When niobium at the gallium position (Nb_Ga) in indium gallium zinc oxide (InGaZnO4) (P2/m) (Ga and Zn ordered in rows, charge +2, atom: Zn with 4 O at 1.93 to 2.05 Å, 3.3 Å from the defect) is calculated with PBEsol ΔSCF on r2SCAN geometries (remark: such values missed their lab check, which had only other elements), the Zn 2p BE shift vs. pristine crystal is 0.84 eV.